Calculated properties

Calculations on CaRh6Sn3Si [#187] with r2SCAN yield an average Bader charge of Ca of 1.40 e, an average Bader charge of Rh of -0.58 e, an average Bader charge of Sn of 0.38 e and an average Bader charge of Si of 0.93 e.

With r2SCAN, we obtain for GaAsO3 [#8] an average Bader charge of Ga of 2.03 e, an average Bader charge of As of 1.80 e and an average Bader charge of O of -1.28 e.

With r2SCAN, we obtain for Ba2TmAg5S6 [#12] a volume of 23.1 Å3/atom.

With r2SCAN+rVV10, we obtain for K3HoBr6 [#14] a formation energy of -2.07 eV/atom.

Calculations on CaBiO(PO4) [#2] with r2SCAN shifted to the HSE06 gap yield a refractive index extrapolated to infinite wavelength of 1.88, a high-frequency dielectric constant ε∞ of 3.52, a refractive index at 589 nm of 1.91, a zero-frequency electronic birefringence Δn(0) of 0.052, a double refraction for 589 nm light of 0.059 and an Abbe number of 34.

Calculations on Ca6As2PBr3 [C2/m] with r2SCAN+rVV10 yield an average volume of calcium atoms by Bader partitioning of 14.6 Å³, an average volume of arsenic atoms by Bader partitioning of 41.5 Å³, an average volume of phosphorus atoms by Bader partitioning of 39.1 Å³ and an average volume of bromine atoms by Bader partitioning of 39.7 Å³.

With r2SCAN, we obtain for V4SiSb2 [#140] a Vzz(Sb) of -8.49 ×10²¹ V/m², an asymmetry parameter of the electric field gradient at Sb of 0.33, a magnitude of e²qQ/h at the Sb site of 111 MHz and a highest zero-field quadrupole resonance frequency of the Sb nuclei of 32.8 MHz.

Calculations on NaMgBO3 [#15] with r2SCAN shifted to the HSE06 gap yield a refractive index n for 589 nm light polarised at 34° to the c axis of 1.57, a nb(589 nm) of 1.62 and a refractive index at 589 nm in a direction 24° from the a axis of 1.63.

With HSE06, we obtain for C19H14O2 [#2] a computed smallest direct gap of 4.37 eV and a computed band-gap energy (incl. SOC) of 4.28 eV.

Calculations on Ce3Ti2N6 [#139] with r2SCAN shifted to the HSE06 gap yield an ordinary-ray index of refraction at a wavelength of 589 nm of 3.34 and a real part of the refractive index for E ∥ c at 589 nm of 3.16.

Calculations on LaTc2C2 [#70] with r2SCAN yield an absorptive part ε2 of the interband dielectric function averaged from 800 to 2500 nm of 29.

Calculations on HfGa2Al [#119] with r2SCAN yield an Al 3p orbital occupancy per atom of 2.0 and a barycentre of the filled part of the Al 3p band referenced to the Fermi energy of -3.71 eV.

With r2SCAN, we obtain for YCu2AgP2 [#164] a formation energy of -0.63 eV/atom.

Calculations on Sr4MgFe3O12 [Im-3m] with r2SCAN+U yield a nearest-neighbour Fe–O distance of 1.82 angstrom, a nearest-neighbour Mg–O distance of 2.04 angstrom and a nearest-neighbour Sr–O distance of 2.73 angstrom.

Calculations on La3Mg2Ga [#164] with r2SCAN yield a DOS(EF) of 1.00 per eV per atom.

With r2SCAN+rVV10, we obtain for CsICl2 [R-3m] an average volume of cesium atoms by Bader partitioning of 38.7 Å³, an average volume of iodine atoms by Bader partitioning of 46.7 Å³ and an average volume of chlorine atoms by Bader partitioning of 34.1 Å³.